formula  space group  case  theory  remark  result
Pb5Si10C  P3m1  on the lattice of Sn5Si10C  DFT-PBEsol  -  D(E) averaged from about 0.4 eV below to about 0.4 eV above EF 0.306 states/eV per atom
ordered Ta8CuAuAl0.5Ga1.5  I422  -  OFR2  -  D(E) averaged from about 0.4 eV below to about 0.4 eV above EF 0.664 states/eV per atom
NbTeSe  P-3m1  -  HSE06+D3(BJ)  -  D(E) averaged from about 0.4 eV below to about 0.4 eV above EF 0.484 states/eV per atom
HgInGa4Se8  P-42m  +0.5% biaxial strain in the (001) plane  WC  -  D(E) averaged from about 0.4 eV below to about 0.4 eV above EF 0.252 states/eV per atom
Mn4HgO5  I4/m  spins ferromagnetic  AM05  -  D(E) averaged from about 0.4 eV below to about 0.4 eV above EF 0.320 states/eV per atom; electron spin polarization in an energy window around EF 61.55 %; largest atomic spin magnetic moment 3.897 μ_B
Ti5Pd2NiSi8  Pm  +2% biaxial strain in the (001) plane  DFT-r2SCAN  -  D(E) averaged from about 0.4 eV below to about 0.4 eV above EF 0.437 states/eV per atom; strain energy per atom 7.591 meV per atom; mean in-plane normal stress in the tension-positive convention 4.350 GPa
Pt7Co4  P-1  -  TM  doubtful: the average over energy may be far from the value at the Fermi level itself, and can even change the other way  D(E) averaged from about 0.4 eV below to about 0.4 eV above EF 0.983 states/eV per atom
AuAgPd6In4  P3m1  -  DFT-HSE06  -  D(E) averaged from about 0.4 eV below to about 0.4 eV above EF 0.288 states/eV per atom